First-principles data

Calculations on Ti10NbV17S48(0 0 1) surface (space group C2/m) with DFT-r2SCAN yield a workfunction of 5.43 eV.

Calculations on BiAl3Te6 (space group P-31m) with DFT-HSE06 yield a calculated direct gap E_g^dir of 1.44 eV and a calculated band gap with SOC of 1.09 eV.

With DFT (LDA), we obtain for Zr21Si6C6N22 (space group P-3m1) (compare: mixture) a V_LDA of 11.27 Å3/atom and a LDA-calculated formation enthalpy ΔH_f at 0 K of -1.706 eV atom⁻¹.

With r2SCAN+rVV10, we obtain for AlIrCl6 (space group C2/c) a mean atomic volume of 26.2 Å3/atom.